DFT results

Task: estimate the r2SCAN result for SrAgP in No. 194 (600 K).
Answer: lattice contribution to the thermal conductivity along a within one grain of size 100 nm 1.6 W/m-K, κ$_{L}$ along b in a single 100 nm grain 1.6 W/m-K and lattice thermal conductivity along the c axis within a single 100 nm grain 1.3 W/m-K

Q: What does r²SCAN+U give for LaV(PO4)2 in C2 (at 600 K)?
A: The lattice contribution to the thermal conductivity along a within one grain of size 100 nm is 1.5 W/m-K, the κ$_{L}$ along b in a single 100 nm grain is 2.1 W/m-K and the lattice thermal conductivity along the c axis within a single 100 nm grain is 1.3 W/m-K.

Q: What does r2SCAN give for LaMnOSe$_{2}$ in No. 12 (600 K) (remark: metallic, and in good metals electrons carry most of the heat; the lattice part leaves out scattering by electrons, so may be too high)?
A: The lattice contribution to the thermal conductivity along a within one grain of size 100 nm is 1.6 W/m-K, the κ$_{L}$ along b in a single 100 nm grain is 1.7 W/m-K and the lattice thermal conductivity along the c axis within a single 100 nm grain is 1.2 W/m-K.

Q: What does r²SCAN+U give for CaFe2Si4O12 in C2 (at 300 K)?
A: The lattice contribution to the thermal conductivity along a within one grain of size 100 nm is 3.4 W/m-K, the κ$_{L}$ along b in a single 100 nm grain is 3.2 W/m-K and the lattice thermal conductivity along the c axis within a single 100 nm grain is 5.0 W/m-K.